crystal	symmetry	case	functional	remark	result
ZnMn$_{3}$Ca$_{4}$	Pmm2	-	r2SCAN	-	density of electronic states g(E) within roughly 0.2 eV on either side of the Fermi level 0.814 states/eV per atom; spin polarization near the Fermi level -24.08 %; maximum local spin moment 4.116 μ_B
cobalt(III) selenide	P2$_{1}$/m	uniaxially strained by -0.5% along [001]	r2SCAN	-	density of electronic states g(E) within roughly 0.2 eV on either side of the Fermi level 0.371 states/eV per atom
SnMo$_{2}$C	R3m	-	PBEsol	-	density of electronic states g(E) within roughly 0.2 eV on either side of the Fermi level 0.687 states/eV per atom; mean Fermi speed 4.046 10⁵ m/s
Pt$_{3}$Mo	Pmmn	-	MS-B86bl	-	density of electronic states g(E) within roughly 0.2 eV on either side of the Fermi level 0.674 states/eV per atom
GaB4NP4	R3m	-	HISS	-	density of electronic states g(E) within roughly 0.2 eV on either side of the Fermi level 0.060 states/eV per atom
PbPd$_{2}$	P6$_{3}$/mmc	-	WC	-	density of electronic states g(E) within roughly 0.2 eV on either side of the Fermi level 0.519 states/eV per atom
GaPtCr	P3m1	-	PBEsol	doubtful	density of electronic states g(E) within roughly 0.2 eV on either side of the Fermi level 0.629 states/eV per atom; spin polarization near the Fermi level -10.43 %; maximum local spin moment 2.740 μ_B
Al$_{2}$Pt$_{3}$Ni$_{2}$Nb	P3m1	-	HSE06	-	density of electronic states g(E) within roughly 0.2 eV on either side of the Fermi level 0.360 states/eV per atom